TiN(100) (clean surface), C atom (bonded to H, O and 2 C) of intact adsorbed AlMe2(OiPr), coverage 0.86 × 10¹⁴ cm⁻² | r2SCAN ΔSCF on r2SCAN+rVV10 geometries (remark: not checked against measurements) | initial-state part of the C 1s shift (relative to C bonded to H, O and 2 C in gaseous AlMe2(OiPr), after adding the adsorbate-free surface's work function): 0.39 eV
bare Co(0001), C atom (in C5H5Mg; bonded to H, 2 C and Mg; one of 5 alike) of reacted MgCp2 (split into C5H5Mg (on Co) and C5H5 (on Co)), coverage 1.19 per nm² | PBEsol ΔSCF on r2SCAN+rVV10 geometries (remark: not checked against measurements; other products may be lower; the hole is probably overscreened in this small cell; a charge-transfer final state, so the main line may lie higher) | core-level C 1s binding-energy shift (relative to C bonded to H, 2 C and Mg in gaseous MgCp2, after adding the adsorbate-free surface's work function): -0.41 eV
gaseous As(SiH3)2, name: bis(silyl)arsenic | ωB97X-D3(BJ) | As-Si distance (center to ligand): 2.336 Å | Si-As-Si angle: 89 degrees
H-covered Ru(0001) (θ = 1 ML, fcc sites), N atom (bonded to 3 Ru of the surface) of adsorbed atomic N, coverage 0.99 × 10¹⁴ cm⁻² | PBEsol ΔSCF on r2SCAN+rVV10 geometries (remark: not checked against measurements; at best metastable, as a reacted form is lower; a bond of the surface opens) | core-level N 1s binding-energy shift (relative to N bonded to 3 H in gaseous NH3, after adding the adsorbate-free surface's work function): -3.67 eV
amorphous HfO₂ with 6.7 OH per 100 Å² of surface, reaction O-[C6H11]* + Ru(EtCp)2 → O-Ru(EtCp)* + [C6H11]EtCp (Ru(EtCp)2 = bis(ethylcyclopentadienyl)ruthenium) at a full inhibitor layer of 3-hexyne (bound by hexyne + H* → C6H11*; 2.5 per nm²), less one molecule per cell,, 1.19 nm² surface unit cell, gas-phase pressure of 10 Pa | transition-state theory on ωB97M-V//r2SCAN+rVV10 (remark: not checked against measurements; crowded by its periodic images; one patch of a glass that a learned potential made; with estimated vibrations) | log10 of the rate constant of the reaction from the adsorbed state in s⁻¹ (250 °C): -24.7
aqueous half-reaction [Ru(NH3)2(H2O)4]³⁺ + e⁻ ⇌ [Ru(NH3)2(H2O)4]²⁺ | PBE0-D3(BJ)/SMD//B3LYP-D4 with 12 explicit outer waters (remark: the method's mean absolute error on like measurements is 0.19 V) | standard reduction potential vs SHE: 0.13 V
gas-phase dissociative ionization e⁻ + CF3OCF=CF2 → CF3O + C2F3⁺ + 2 e⁻, parent molecule: perfluoro(methyl vinyl ether) | r2SCAN-D4//ωB97X-D3(BJ) (remark: a ground state's spin is unsure) | thermochemical threshold energy at 0 K: 14.18 eV
gaseous SiF3O, name: trifluorosiloxy radical | binary-encounter-Bethe (BEB) theory on Hartree-Fock orbitals with an ωB97M-V threshold (remark: not checked against measurements) | electron-impact ionization rate coefficient (Maxwellian electrons, kT = 2 eV): 6.9e-18 m³/s | electron-impact ionization rate coefficient (Maxwellian electrons, kT = 3 eV): 1.4e-16 m³/s | electron-impact ionization rate coefficient (Maxwellian electrons, kT = 5 eV): 2e-15 m³/s | electron-impact ionization rate coefficient (Maxwellian electrons, kT = 10 eV): 1.9e-14 m³/s
clean Ir(111), Co atom (bonded to 5 C, and to 3 Ir of the surface) of intact adsorbed CoCp2, coverage 0.98 × 10¹⁴ cm⁻² | r2SCAN ΔSCF on r2SCAN+rVV10 geometries (remark: its lab check passed, but had no case like this; partly dissociated, with a bond stretched by over 18%; its calibration, in a metal, may not carry over; less sure for a transition metal in a compound) | core-level Co 2p3/2 binding energy (from the Fermi level, calibrated to one measured line): 778.53 eV
amorphous 4:2:3 indium-gallium-zinc oxide, O atom (bonded to 2 In and 2 Zn; 3.44 Å from the defect) at an O vacancy (charge 0; the missing O was bonded to 1 In, 1 Ga and 1 Zn; nearest metals In at 1.4 Å, Zn at 1.9 Å, Zn at 2.7 Å, Ga at 3.1 Å and In at 3.4 Å) | r²SCAN (remark: such values missed their lab check; a learned potential made the glass) | quadrupole coupling C_Q of ¹⁷O: 1.32 MHz | field-gradient asymmetry η: 0.46
(100) silicon with a 2×1 dimer reconstruction and every dimer atom singly H-terminated, etch step (*Si)2(*SiH)SiH + HCl(g) → (*Si)2SiHCl + *SiH2 (HCl breaking the Si-Si dimer bond; doped with P; P in place of a subsurface Si, two bonds from the site), 1.18 nm² supercell | r2SCAN+rVV10 | change in the cell's outward dipole (at the transition state, from the surface before the step): -0.69 e Å | Hirshfeld charge of the reacting Cl atom (at the transition state): -0.21 e | Hirshfeld charge of the reacting H atom (at the transition state): -0.03 e
gaseous ZnCl(dmae), name: chloro(2-dimethylaminoethoxo)zinc | ωB97M-V//ωB97X-D3(BJ) | Zn 4s share of the extra electron's orbital in the relaxed anion: 54 % | Cl 3p share of the extra electron's orbital in the relaxed anion: 8 % | O 2p share of the extra electron's orbital in the relaxed anion: 5 % | share of the extra electron's orbital in the relaxed anion that lies outside the free atoms' occupied shells: 24 % | root-mean-square radius of the extra electron's orbital in the relaxed anion: 2.1 Å